Calculated properties

crystal & symmetry & system & theory & remark & result \\
\hline
monoclinic ZrO$_2$ & - & carbon on the oxygen site adjacent to tantalum on the zirconium site, charge 0, spin 1/2, on the O site with 4 Zr at a mean 2.21 Å, about C1 symmetry, nucleus: Zr with 6 O at 2.04 to 2.29 Å and 1 C at 2.35 Å, 2.35 Å from the atom with the most spin & r²SCAN on HSE06 geometries & hardly checked against measurements for such a metal; this charge is never the stable one; the isotropic part is numerically unsure by about 3 MHz; the isotropic part lacks core polarization; in a test radical the isotropic part was over 25% off the all-electron value & ⁹¹Zr isotropic hyperfine coupling constant -56.4 MHz \\
In-Ga-O in the amorphous phase (In:Ga at. ratio 2:1) & - & O atom (bonded to 3 In and 1 Ga; 3.14 Å from the defect) at interstitial H (charge +1; as a hydroxyl; nearest metals In at 2.4 Å, In at 2.4 Å, In at 2.7 Å, Ga at 2.7 Å and Ga at 2.9 Å) & r2SCAN & such values missed their lab check; a learned potential made the glass & electric quadrupole coupling constant C_Q of the O-17 nucleus -1.98 MHz; η (EFG) 0.72 \\
SiO2 on 4H-SiC(11-20) & - & C atom (bonded to 1 C at 1.57 Å and 3 Si at 1.93 to 1.95 Å; 1.7 Å from the defect's centre; 3.9 Å into the 4H-SiC from the interface) at a Si vacancy (charge +1; spin moment 1 μB; 5.3 Å into the 4H-SiC from the interface) in a stack & PBEsol ΔSCF on HSE06 geometries & atoms' shifts narrowly missed their lab check; one small model of the interface; the mean of any spin-split line; atoms move off their sites & C 1s core-level shift relative to the mean binding energy inside defect-free 4H-SiC 1.14 eV \\
YAG (Y3Al5O12) & Ia-3d & Fe on Y's site, with the pure elements as reservoirs & r²SCAN with HSE06 band edges & not checked against measurements & energy of defect formation with the Fermi level at the gap centre 7.21 eV; lowest-formation-energy charge state at midgap 0.00 e \\